At the HSE06-D3(BJ)//r2SCAN+rVV10 level, the reaction Hf(NMe2)4 → Hf(NMe2)3* + NMe2* (Hf(NMe2)4 = tetrakis(dimethylamido)hafnium) at a full inhibitor layer of aniline (bound by aniline → C6H6N* + H*; 1.7 per nm²), less one molecule per cell, on bare amorphous HfO2 (1.19 nm² cell) (remark: not checked against measurements; from a constrained structure, not a true saddle; one patch of a glass that a learned potential made; the constraint may raise the top; the reference layer relaxed to a lower form) shows a transition-state energy (relative to the separated reactants) of -2.31 eV, an activation barrier (from the adsorbed state) of 1.02 eV and a shift of the transition-state energy by the inhibitor (inhibited less uninhibited surface, each at its best site) of 1.34 eV. At the HSE06-D3(BJ)//r2SCAN+rVV10 level, MoCl5 adsorbed on a full inhibitor layer of FC6H4NH2 (bound by FC6H4NH2 + OH* → C6H5NF* + H2O; 3.6 per nm²), less one molecule per cell, on amorphous Al2O3 with 7.2 OH per nm² (1.11 nm² cell) (remark: not checked against measurements; includes a rearrangement of the surface; one patch of a glass that a learned potential made; the slab has a lower form) shows a molecular adsorption energy (negative if bound) of -1.72 eV. According to transition-state theory on optB88-vdW//r2SCAN+rVV10, the reaction Ru(tmm)(CO)3 → RuC6H6O2* + CO* (Ru(tmm)(CO)3 = tricarbonyl(trimethylenemethane)ruthenium) at a full inhibitor layer of butanethiol (bound by BuSH → C4H9S* + ½ H2; 5.0 per nm²), less one molecule per cell, on Mo(110), with half a layer of O in threefold hollows (2×1) (1.82 nm² cell, gas at 10 Pa) (remark: not checked against measurements; a higher saddle may lie on the way; an unconfirmed saddle; the product can fall back, so it assumes a further step that takes 1 s; the reference layer relaxed to a lower form; with estimated vibrations) has a log10 of the net rate per site in s⁻¹, ignoring competing reactions (150 °C) of -22.6, a log10 of the net rate per site in s⁻¹, ignoring competing reactions (250 °C) of -21.2 and a log10 of the net rate per site in s⁻¹, ignoring competing reactions (350 °C) of -20.2. At the transition-state theory on rev-vdW-DF2//r2SCAN+rVV10 level, the reaction Ru(tmm)(CO)3 → Ru(tmm)(CO)2* + CO* (Ru(tmm)(CO)3 = tricarbonyl(trimethylenemethane)ruthenium) at a full inhibitor layer of butanethiol (bound by BuSH → C4H9S* + ½ H2; 5.9 per nm²) on Cu (100), bare (1.01 nm² surface unit cell, gas-phase pressure of 10 Pa) (remark: not checked against measurements; a higher saddle may lie on the way; a product has no bond to the surface, and might desorb; a surface atom is drawn up, over an unknown barrier; an unconfirmed saddle; the product can fall back, so it assumes a further step that takes 1 s; with estimated vibrations) shows a log10 of the net rate per site in s⁻¹, ignoring competing reactions (150 °C) of -38.4, a log10 of the net rate per site in s⁻¹, ignoring competing reactions (250 °C) of -33.6 and a log10 of the net rate per site in s⁻¹, ignoring competing reactions (350 °C) of -30.2. At the r2SCAN+rVV10 level, the reaction Si-H* + HfCp(NMe2)3 → Si-NMe2* + HfH(C5H5)(NMe2)2 (HfCp(NMe2)3 = (cyclopentadienyl)tris(dimethylamido)hafnium) on α-cristobalite SiO2(101) with 4.9 Si-H per nm² (1.63 nm² cell) (remark: not checked against measurements) shows a reaction energy (from the separated reactants to the adsorbed products) of -0.06 eV, a reaction energy (from the separated reactants to the separated products) of 0.09 eV and a desorption energy of the gaseous product of 0.15 eV. According to transition-state theory on optB88-vdW//r2SCAN+rVV10, the reaction Co(CO)3(NO) → Co(CO)2(NO)* + CO* on pristine TiN(100) (1.16 nm² surface unit cell, gas-phase pressure of 10 Pa) (remark: r2SCAN+rVV10 missed its lab check on sticking probabilities; a structure isn't fully relaxed; from a constrained structure, not a true saddle; its electronic state is in doubt; the adsorbed molecule has a nearly broken bond; the product can fall back, so it assumes a further step that takes 1 s; with estimated vibrations) has a log10 of the net rate per site in s⁻¹, ignoring competing reactions (150 °C) of -1.0, a log10 of the net rate per site in s⁻¹, ignoring competing reactions (250 °C) of -0.7, a log10 of the net rate per site in s⁻¹, ignoring competing reactions (350 °C) of -0.5 and a log10 of the net rate per site in s⁻¹, ignoring competing reactions (450 °C) of -1.0. At the r2SCAN+rVV10 level, the reaction MoF6 → MoF5* + F* at a full inhibitor layer of butanal (bound by butanal → C4H7O* + ½ H2; 4.0 per nm²) on W (110), bare (simulation cell cross-section 1.48 nm²) (remark: not checked against measurements; from a constrained structure, not a true saddle; the top may be a constrained point on the way into the layer) shows a transition-state energy (relative to the separated reactants) of -0.95 eV and a shift of the transition-state energy by the inhibitor (inhibited less uninhibited surface, each at its best site) of 2.29 eV. At the rev-vdW-DF2//r2SCAN+rVV10 level, the reaction [C8H17S]* + RuO4 → [C8H17S]ORuO3* at a full inhibitor layer of 1-octanethiol (bound by OctSH → C8H17S* + ½ H2; 5.7 per nm²) on bare Ru(0001) (1.57 nm² cell) (remark: not checked against measurements; the top may be a constrained point on the way into the layer) shows a transition-state energy (relative to the separated reactants) of 0.64 eV. At the r2SCAN+rVV10 level, the reaction Ru(cymene)(chd·H)* + H2 → RuH(cymene)(chd·H)* + H* (with that H on an atom that held the fragment) on amorphous Si3N4 with 4.3 NH2 and 4.3 NH per nm², carrying the product of N-H* + Ru(cymene)(chd) → N-Ru(cymene)(chd·H)* (1.16 nm² cell) (remark: its edge-sharing tetrahedra may be unusually reactive; one patch of a glass that a learned potential made; the reference surface relaxed to a lower form; the slab has a lower form; the surface rearranged as it relaxed) shows a length of the new H-N bond in the product of 1.03 Å and a length of the new Ru-H bond in the product of 1.65 Å. At the transition-state theory on rev-vdW-DF2//r2SCAN+rVV10 level, the reaction O-H* + Mo(cht)(CO)3 → O-Mo(CO)3(cht·H)* (Mo(cht)(CO)3 = tricarbonyl(cycloheptatriene)molybdenum) on amorphous WO₃ with 4.1 OH/nm² (model of the native oxide on W) (1.46 nm² surface unit cell, gas-phase pressure of 10 Pa) (remark: this method missed its lab check on sticking probabilities; a lower path may exist; one patch of a glass that a learned potential made) shows a Arrhenius activation energy of the reaction from the adsorbed state (250 °C) of 0.85 eV, a log10 of the rate constant of the reaction from the adsorbed state in s⁻¹ (250 °C) of 4.4, a log10 of the reverse rate constant in s⁻¹ (250 °C) of 4.0 and a log10 of the forward rate per site in s⁻¹, ignoring the reverse reaction (250 °C) of -3.0. At the r2SCAN+rVV10 level, tricarbonyl(2,3-dimethylbutadiene)ruthenium adsorbed on Si(110) at 1 ML H coverage (one H on every top-layer Si) (simulation cell cross-section 1.25 nm²) shows a shortest distance from the molecule's H to the surface's H of 2.30 Å.